Calculated properties

Q: What does harmonic transition-state theory on r²SCAN+rVV10//rev-vdW-DF2 give for SiH3CH3* → SiH2CH3* + H* on the Si-terminated CoSi2(111) surface with 1.3 iPr-amd/nm² preadsorbed (1.49 nm² cell, iPr-amd: N,N'-diisopropylacetamidinate) (remark: the same calculation in rev-vdW-DF2 missed its lab check on clean surfaces' barriers)?
A: The log10 of the forward rate constant in s⁻¹ (200 °C) is 6.4, the log10 of the forward rate constant in s⁻¹ (300 °C) is 7.2, the log10 of the forward rate constant in s⁻¹ (400 °C) is 7.8, the log10 of the backward rate constant in s⁻¹ (300 °C, per site at unit coverages) is -1.1 and the log10 of the reaction probability per collision from the gas (300 °C, if the layer doesn't block it) is -5.4.

Q: What does harmonic transition-state theory on rev-vdW-DF2 give for the reaction Ni(acac)2* → Ni(acac)* + acac* on Al/Ni-terminated NiAl(110) precovered with 1.2 acac per nm² (1.64 nm² cell, acac: acetylacetonate) (remark: this method missed its lab check on clean surfaces' barriers; the barrier may be far too high, as the path may not begin at the reactant's lowest pose; the path may rise further; only an estimate, as no saddle converged; may be too fast, as any rise to the separated fragments isn't counted)?
A: The log10 of the forward rate constant in s⁻¹ (200 °C) is 4.6, the log10 of the forward rate constant in s⁻¹ (300 °C) is 6.3, the log10 of the forward rate constant in s⁻¹ (400 °C) is 7.5 and the log10 of the reaction probability per collision from the gas (300 °C, if the layer doesn't block it) is 0.0.

Task: estimate the harmonic transition-state theory on RPBE//rev-vdW-DF2 result for the reaction HI* → H* + I* on Ir(111) precovered with 2.9 PF3 per nm² (1.03 nm² cell) (remark: the saddle is mainly another motion than the bond's breaking).
Answer: log10 of the forward rate constant in s⁻¹ (200 °C) 10.1, log10 of the forward rate constant in s⁻¹ (300 °C) 10.5, log10 of the forward rate constant in s⁻¹ (400 °C) 10.8 and log10 of the backward rate constant in s⁻¹ (300 °C, per site at unit coverages) -1.1

Task: estimate the harmonic transition-state theory on optB88-vdW//rev-vdW-DF2 result for the reaction Cu(vtms)* → Cu* + vtms* on Al/Cu-terminated η2-CuAl(001) (axes b < c < a) (vtms: vinyltrimethylsilane, SiC5H12) (remark: the same calculation in rev-vdW-DF2 missed its lab check on barriers; DFT didn't follow the whole path).
Answer: log10 of the forward rate constant in s⁻¹ (200 °C) 8.5, log10 of the forward rate constant in s⁻¹ (300 °C) 9.1, log10 of the forward rate constant in s⁻¹ (400 °C) 9.6 and log10 of the backward rate constant in s⁻¹ (300 °C, per site at unit coverages) 6.9

Q: What does harmonic transition-state theory on RPBE//rev-vdW-DF2 give for the reaction iPr-amd* → CH3CH(CH3)NCCH3* + CH3CH(CH3)N* on Al-terminated Ni2Al3(10-11) (iPr-amd: N,N'-diisopropylacetamidinate)?
A: The log10 of the forward rate constant in s⁻¹ (200 °C) is 3.4, the log10 of the forward rate constant in s⁻¹ (300 °C) is 5.0, the log10 of the forward rate constant in s⁻¹ (400 °C) is 6.1 and the log10 of the backward rate constant in s⁻¹ (300 °C, per site at unit coverages) is 0.6.

Task: estimate the harmonic transition-state theory on rev-vdW-DF2 result for the reaction Ru(chd)(CO)3* → Ru(cyclo[CH2CHCHCHCHCH])(CO)3* + H* on Ru(0001) precovered with 3.8 CO per nm² (1.59 nm² cell, chd: 1,3-cyclohexadiene) (remark: this method missed its lab check on clean surfaces' barriers; may be too fast, as any rise to the separated fragments isn't counted).
Answer: log10 of the forward rate constant in s⁻¹ (200 °C) 4.3, log10 of the forward rate constant in s⁻¹ (300 °C) 6.1, log10 of the forward rate constant in s⁻¹ (400 °C) 7.3 and log10 of the reaction probability per collision from the gas (300 °C, if the layer doesn't block it) 0.0

Task: estimate the harmonic transition-state theory on r²SCAN+rVV10//rev-vdW-DF2 result for the reaction Mo(PhMe)2* → Mo(cyclo[C(CH2)CHCHCHCHCH])(PhMe)* + H* on Mo(110) precovered with 1.1 PhMe per nm² (simulation cell of 1.75 nm² in the surface plane) (remark: the same calculation in rev-vdW-DF2 missed its lab check on clean surfaces' barriers; the barrier may be far too high, as the path may not begin at the reactant's lowest pose; may be too fast, as any rise to the separated fragments isn't counted).
Answer: log10 of the forward rate constant in s⁻¹ (200 °C) 9.7, log10 of the forward rate constant in s⁻¹ (300 °C) 10.4 and log10 of the forward rate constant in s⁻¹ (400 °C) 10.8

Q: What does harmonic transition-state theory on RPBE//rev-vdW-DF2 give for the reaction SiCl3OCH(CH3)2* → SiCl2OCH(CH3)2* + Cl* on Si/Ti-terminated Ti5Si3(0001) (remark: the program warned about an electronic state; an earlier saddle may be higher; further bonds break past the saddle)?
A: The log10 of the forward rate constant in s⁻¹ (200 °C) is 13.0, the log10 of the forward rate constant in s⁻¹ (300 °C) is 13.0, the log10 of the forward rate constant in s⁻¹ (400 °C) is 12.9, the log10 of the backward rate constant in s⁻¹ (300 °C, per site at unit coverages) is -5.0 and the log10 of the reaction probability per collision from the gas (300 °C) is 0.0.

Q: What does harmonic transition-state theory on r²SCAN+rVV10//rev-vdW-DF2 give for the elementary step Rh(hfac)(CO)2* → Rh(hfac)(CO)* + CO* on Al-precovered Rh(211) (5.6 Al/nm²) (1.78 nm² cell, hfac: hexafluoroacetylacetonate) (remark: the same calculation in rev-vdW-DF2 missed its lab check on clean surfaces' barriers; it may split as it lands; the slab's lower magnetic state isn't used; may be too fast, as any rise to the separated fragments isn't counted)?
A: The log10 of the forward rate constant in s⁻¹ (200 °C) is 10.4, the log10 of the forward rate constant in s⁻¹ (300 °C) is 10.8 and the log10 of the forward rate constant in s⁻¹ (400 °C) is 11.1.

Task: estimate the harmonic transition-state theory on r²SCAN+rVV10//rev-vdW-DF2 result for the reaction Ni(Cp)* + H* → Ni* + CpH* on Ni(111) (remark: the same calculation in rev-vdW-DF2 missed its lab check on barriers; the saddle is only one stage's, and another may be higher; DFT didn't follow the whole path).
Answer: log10 of the forward rate constant in s⁻¹ (200 °C, per site at unit coverages) -0.9, log10 of the forward rate constant in s⁻¹ (300 °C, per site at unit coverages) 1.4, log10 of the forward rate constant in s⁻¹ (400 °C, per site at unit coverages) 3.0 and log10 of the backward rate constant in s⁻¹ (300 °C, per site at unit coverages) 10.4

Task: estimate the harmonic transition-state theory on r²SCAN+rVV10//rev-vdW-DF2 result for I transfer from adsorbed SiI2 to the Mo/Si-terminated tetragonal MoSi2(110) surface to give SiI* and I* (remark: the same calculation in rev-vdW-DF2 missed its lab check on barriers; the saddle has no imaginary mode on a rigid slab).
Answer: log10 of the forward rate constant in s⁻¹ (200 °C) 12.4, log10 of the forward rate constant in s⁻¹ (300 °C) 12.3, log10 of the forward rate constant in s⁻¹ (400 °C) 12.3, log10 of the backward rate constant in s⁻¹ (300 °C, per site at unit coverages) 9.0 and log10 of the reaction probability per collision from the gas (300 °C) 0.0

Q: What does harmonic transition-state theory on RPBE//rev-vdW-DF2 give for the reaction Ti(CH3CH(CH3)O)4* + H* → Ti(CH3CH(CH3)O)3* + CH3CH(CH3)OH* on Si-terminated C54-TiSi2(111) (remark: the saddle is only one stage's, and another may be higher; DFT didn't follow the whole path)?
A: The log10 of the forward rate constant in s⁻¹ (200 °C, per site at unit coverages) is -6.0, the log10 of the forward rate constant in s⁻¹ (300 °C, per site at unit coverages) is -2.6 and the log10 of the forward rate constant in s⁻¹ (400 °C, per site at unit coverages) is -0.3.